Calculated properties

deprotonation of [Cr(OH)3(H2O)3] to [Cr(OH)4(H2O)2]⁻ and H⁺ in aqueous solution by ωB97M-V/SMD//B3LYP-D4 with no outer waters and a literature proton hydration energy (remark: this method missed its lab check; the method's mean absolute error on like measurements is 4.1 log units) -> dissociation constant (pKa, 25 °C) 10.0, standard reaction Gibbs energy at 25 °C 57.0 kJ/mol
acid dissociation equilibrium C2H4O2S ⇌ H⁺ + C2H3O2S⁻ in aqueous solution, ligand, in any protonation state: thioglycolate by PBE0-D3(BJ)/SMD//B3LYP-D4 with no outer waters and a literature proton hydration energy (remark: the same calculation in ωB97M-V/SMD missed its lab check; the method's mean absolute error on like measurements is 3.8 log units) -> dissociation constant (pKa, 25 °C) 7.2
dissociation of [TaOF3(OH)(H2O)]⁻ into [TaOF3(OH)2]²⁻ and H⁺ in water by r2SCAN-D4/SMD//B3LYP-D4 with no outer waters and a literature proton hydration energy (remark: the same calculation in ωB97M-V/SMD missed its lab check; the method's mean absolute error on like measurements is 4.0 log units) -> dissociation constant (pKa, 25 °C) 10.7
deprotonation of [NiF2(H2O)4] to [NiF2(OH)(H2O)3]⁻ and H⁺ in aqueous solution by LC-ωPBE-D3(BJ)/SMD//B3LYP-D4 with no outer waters and a literature proton hydration energy (remark: the same calculation in ωB97M-V/SMD missed its lab check; the method's mean absolute error on like measurements is 4.1 log units) -> dissociation constant (pKa, 25 °C) 16.7
the aqueous equilibrium [Ga(C2H8N2)(H2O)4]³⁺ ⇌ [Ga(C2H8N2)(OH)(H2O)3]²⁺ + H⁺, ligand, in any protonation state: ethylenediamine by PBE0-D3(BJ)/SMD//B3LYP-D4 with no outer waters and a literature proton hydration energy (remark: the same calculation in ωB97M-V/SMD missed its lab check; the method's mean absolute error on like measurements is 4.1 log units) -> dissociation constant (pKa, 25 °C) -0.7
deprotonation of [In(C6H5O7)(H2O)3] to [In(C6H5O7)(OH)(H2O)2]⁻ and H⁺ in aqueous solution, ligand, in any protonation state: citrate by ωB97M-V/SMD//B3LYP-D4 with no outer waters and a literature proton hydration energy (remark: this method missed its lab check; the method's mean absolute error on like measurements is 4.1 log units) -> dissociation constant (pKa, 25 °C) 3.2, standard reaction Gibbs energy at 25 °C 18.2 kJ/mol
[Zn(C2H3O2)(H2O)5]⁺ = [Zn(C2H3O2)(OH)(H2O)3] + H2O + H⁺ (aqueous), ligand, in any protonation state: acetate by ωB97M-V/SMD//B3LYP-D4 with 12 explicit outer waters (remark: this method missed its lab check; the method's mean absolute error on like measurements is 1.6 log units) -> dissociation constant (pKa, 25 °C) 9.0, standard reaction Gibbs energy at 25 °C 51.1 kJ/mol
reaction [NbO(C2H3O2)(OH)2(H2O)] + H2O ⇌ [NbO(C2H3O2)(OH)3(H2O)]⁻ + H⁺ in aqueous solution, ligand, in any protonation state: acetate by r2SCAN-D4/SMD//B3LYP-D4 with 12 explicit outer waters (remark: the same calculation in ωB97M-V/SMD missed its lab check; the method's mean absolute error on like measurements is 2.6 log units) -> dissociation constant (pKa, 25 °C) 1.2
H⁺ release from [Ru(C2HO4)(H2O)5]²⁺ yielding [Ru(C2O4)(H2O)4]⁺ + H2O in water, ligand, in any protonation state: oxalate by ωB97M-V/SMD//B3LYP-D4 with no outer waters and a literature proton hydration energy (remark: this method missed its lab check; the method's mean absolute error on like measurements is 4.1 log units) -> dissociation constant (pKa, 25 °C) -10.6, standard reaction Gibbs energy at 25 °C -60.5 kJ/mol
deprotonation of [Hg(OH)2(H2O)] to [Hg(OH)3]⁻ and H⁺ in aqueous solution by ωB97M-V/SMD//B3LYP-D4 with no outer waters and a literature proton hydration energy (remark: this method missed its lab check; the method's mean absolute error on like measurements is 4.1 log units) -> dissociation constant (pKa, 25 °C) 19.3, standard reaction Gibbs energy at 25 °C 110.1 kJ/mol
the aqueous equilibrium [Sn(NH3)2(H2O)2]²⁺ ⇌ [Sn(NH3)2(OH)(H2O)]⁺ + H⁺ by r2SCAN-D4/SMD//B3LYP-D4 with no outer waters and a literature proton hydration energy (remark: the same calculation in ωB97M-V/SMD missed its lab check; the method's mean absolute error on like measurements is 4.0 log units) -> dissociation constant (pKa, 25 °C) 1.7
[Ru(NH3)5(H2O)]2+ = [Ru(NH3)5(OH)]+ + H+ (aqueous) by DLPNO-CCSD(T)/CBS//B3LYP-D4 plus ωB97M-V/SMD solvation with no outer waters and a literature proton hydration energy (remark: the same calculation in ωB97M-V/SMD missed its lab check; the method's mean absolute error on like measurements is 4.4 log units) -> dissociation constant (pKa, 25 °C) 15.5
acid dissociation [Cd(OH)2(H2O)3] ⇌ [Cd(OH)3(H2O)]⁻ + H2O + H⁺ in aqueous solution by ωB97M-V/C-PCM//B3LYP-D4 with no outer waters and a literature proton hydration energy (remark: the same calculation in ωB97M-V/SMD missed its lab check) -> dissociation constant (pKa, 25 °C) 14.4
aqueous deprotonation reaction [Ta(OH)4(H2O)2]⁺ → [TaO(OH)3(H2O)2] + H⁺ by LC-ωPBE-D3(BJ)/SMD//B3LYP-D4 with no outer waters and a literature proton hydration energy (remark: the same calculation in ωB97M-V/SMD missed its lab check; the method's mean absolute error on like measurements is 4.1 log units) -> dissociation constant (pKa, 25 °C) 4.7
the aqueous equilibrium [Si(C3H2O4)(OH)3]⁻ + H2O ⇌ [Si(C3H2O4)(OH)4]²⁻ + H⁺, ligand, in any protonation state: malonate by ωB97M-V/C-PCM//B3LYP-D4 with no outer waters and a literature proton hydration energy (remark: the same calculation in ωB97M-V/SMD missed its lab check) -> dissociation constant (pKa, 25 °C) 10.0
aqueous deprotonation reaction [Co(HSO4)(H2O)5]⁺ → [Co(SO4)(H2O)5] + H⁺, ligand, in any protonation state: sulfate by PBE0-D3(BJ)/SMD//B3LYP-D4 with 12 explicit outer waters (remark: the same calculation in ωB97M-V/SMD missed its lab check; the method's mean absolute error on like measurements is 2.2 log units) -> dissociation constant (pKa, 25 °C) -2.7
deprotonation of C5H10NO2⁺ to C5H9NO2 and H⁺ in aqueous solution, ligand, in any protonation state: L-prolinate by PBE0-D3(BJ)/SMD//B3LYP-D4 with 12 explicit outer waters (remark: the method's mean absolute error on like measurements is 1.6 log units) -> dissociation constant (pKa, 25 °C) -0.3
dissociation of [NbO(O2)(OH)2(H2O)2]⁻ into [NbO(O2)(OH)3(H2O)]²⁻ and H⁺ in water, ligand, in any protonation state: peroxide by DLPNO-CCSD(T)/CBS//B3LYP-D4 plus ωB97M-V/SMD solvation with no outer waters and a literature proton hydration energy (remark: the same calculation in ωB97M-V/SMD missed its lab check; the method's mean absolute error on like measurements is 4.4 log units) -> dissociation constant (pKa, 25 °C) 14.1
the aqueous equilibrium [Ga(H3SiO4)(H2O)5]²⁺ ⇌ [Ga(H3SiO4)(OH)(H2O)4]⁺ + H⁺, ligand, in any protonation state: silicate by r2SCAN-D4/SMD//B3LYP-D4 with 12 explicit outer waters (remark: the same calculation in ωB97M-V/SMD missed its lab check; the method's mean absolute error on like measurements is 2.6 log units) -> dissociation constant (pKa, 25 °C) 2.4
H⁺ release from [Zn(C3H4N2)(H2O)5]²⁺ yielding [Zn(C3H4N2)(OH)(H2O)3]⁺ + H2O in water, ligand, in any protonation state: pyrazole by LC-ωPBE-D3(BJ)/SMD//B3LYP-D4 with no outer waters and a literature proton hydration energy (remark: the same calculation in ωB97M-V/SMD missed its lab check; the method's mean absolute error on like measurements is 4.1 log units) -> dissociation constant (pKa, 25 °C) 8.4
deprotonation of [Hf(OH)4(H2O)2] to [Hf(OH)5(H2O)]⁻ and H⁺ in aqueous solution by DLPNO-CCSD(T)/CBS//B3LYP-D4 plus ωB97M-V/SMD solvation with no outer waters and a literature proton hydration energy (remark: the same calculation in ωB97M-V/SMD missed its lab check; the method's mean absolute error on like measurements is 4.4 log units) -> dissociation constant (pKa, 25 °C) 10.0
the aqueous equilibrium [MoO2(C2HO4)2(H2O)2] ⇌ [MoO2(C2H2O4)(C2O4)(OH)]⁻ + H2O + H⁺, ligand, in any protonation state: oxalate by ωB97M-V/SMD//B3LYP-D4 with 12 explicit outer waters (remark: this method missed its lab check; the method's mean absolute error on like measurements is 1.6 log units; a species often fell apart among outer waters) -> dissociation constant (pKa, 25 °C) -6.4, standard reaction Gibbs energy at 25 °C -36.7 kJ/mol
acid dissociation [MoO(O2)2(H2O)2] ⇌ [MoO(O2)2(OH)]⁻ + H2O + H⁺ in aqueous solution, ligand, in any protonation state: peroxide by ωB97M-V/SMD//B3LYP-D4 with no outer waters and a literature proton hydration energy (remark: this method missed its lab check; the method's mean absolute error on like measurements is 4.1 log units) -> dissociation constant (pKa, 25 °C) -4.0, standard reaction Gibbs energy at 25 °C -23.1 kJ/mol
[Ni(C2H3N3)(H2O)5]2+ = [Ni(C2H2N3)(H2O)5]+ + H+ (aqueous), ligand, in any protonation state: 1,2,4-triazole by ωB97M-V/SMD//B3LYP-D4 with no outer waters and a literature proton hydration energy (remark: this method missed its lab check; the method's mean absolute error on like measurements is 4.1 log units) -> dissociation constant (pKa, 25 °C) 4.2, standard reaction Gibbs energy at 25 °C 23.9 kJ/mol